With RPBE//rev-vdW-DF2, we obtain for the reaction CH3OH* → CH3* + OH* on Ru(0001) precovered with 3.1 Me-amd per nm² (1.59 nm² cell, Me-amd: N,N'-dimethylacetamidinate) (remark: the barrier may be too low, as DFT didn't follow the whole path) an E_TS − E(separately adsorbed products) of 1.63 eV and a TS energy vs. gas-phase reactant of 2.32 eV.

Calculations on the reaction Si2H6* → 2 SiH3* on Mo(321) precovered with 3.0 (CH3)3CN per nm² (1.67 nm² cell) with optB88-vdW//rev-vdW-DF2 (remark: the same calculation in rev-vdW-DF2 missed its lab check on clean surfaces' barriers; the layer has a lower arrangement that the search missed; the layer rearranges into a higher form than its reference, and a lower one may exist; the search may have missed a lower arrangement of the layer; the path may rise further; only an estimate, as no saddle converged; further bonds break past the saddle) yield an E_TS − E(separately adsorbed products) of 3.33 eV and a TS energy vs. gas-phase reactant of -1.59 eV.

With rev-vdW-DF2, we obtain for the dissociation of adsorbed O3 into adsorbed O2 and O on CO-precovered Rh(111) (9.9 CO per nm²) (slab cell with a surface area of 1.01 nm²) (remark: this method missed its lab check on clean surfaces' barriers) an E_TS − E(separately adsorbed products) of 1.87 eV and a TS energy vs. gas-phase reactant of -2.09 eV.

Calculations on the reaction Al(CH3)3* → Al(CH3)2* + CH3* on Al/Ni-terminated NiAl(110) precovered with 3.0 Me-amd per nm² (1.64 nm² cell, Me-amd: N,N'-dimethylacetamidinate) with RPBE//rev-vdW-DF2 (remark: the saddle has no imaginary mode on a rigid slab) yield an E_TS − E(separately adsorbed products) of 1.15 eV and a TS energy vs. gas-phase reactant of 3.54 eV.